Relaxed structures from a DFT study of a 6-layer stack of BN in Ab Ca Bc Ca Ab Bc stacking; sites lettered from the bottom, anions in capitals

They can include metastable forms, forms that only their symmetry keeps from distorting, and reference structures, such as a clean host or a free molecule. Many lattices were held, and may come from another functional.

A free-standing sheet (6 B and 6 N atoms), relaxed in r2SCAN+rVV10:
12
Lattice="2.1632 -1.2489 0 2.1632 1.2489 0 0 0 30" pbc="T T F"
N 0 0 6.832
B 1.442 0 6.833
B 0 0 10.109
N 2.884 0 10.11
N 1.442 0 13.37
B 2.884 0 13.37
B 0 0 16.629
N 2.884 0 16.628
N 0 0 19.891
B 1.442 0 19.891
N 1.442 0 23.169
B 2.884 0 23.167

A free-standing sheet (6 B and 6 N atoms), relaxed in rev-vdW-DF2:
12
Lattice="2.1726 -1.2544 0 2.1726 1.2544 0 0 0 30" pbc="T T F"
N 0 0 6.84
B 1.448 0 6.841
B 0 0 10.112
N 2.897 0 10.113
N 1.448 0 13.37
B 2.897 0 13.37
B 0 0 16.628
N 2.897 0 16.627
N 0 0 19.888
B 1.448 0 19.889
N 1.448 0 23.161
B 2.897 0 23.161

A free-standing sheet (6 B and 6 N atoms), relaxed in optB86b-vdW:
12
Lattice="2.1739 -1.2551 0 2.1739 1.2551 0 0 0 30" pbc="T T F"
N 0 0 6.871
B 1.449 0 6.871
B 0 0 10.129
N 2.899 0 10.13
N 1.449 0 13.376
B 2.899 0 13.376
B 0 0 16.622
N 2.899 0 16.622
N 0 0 19.871
B 1.449 0 19.872
N 1.449 0 23.13
B 2.899 0 23.13

A free-standing sheet (6 B and 6 N atoms), relaxed in LDA:
12
Lattice="2.156 -1.2447 0 2.156 1.2447 0 0 0 30" pbc="T T F"
N 0 0 6.926
B 1.437 0 6.928
B 0 0 10.154
N 2.875 0 10.155
N 1.437 0 13.384
B 2.875 0 13.384
B 0 0 16.614
N 2.875 0 16.613
N 0 0 19.846
B 1.437 0 19.847
N 1.437 0 23.075
B 2.875 0 23.074
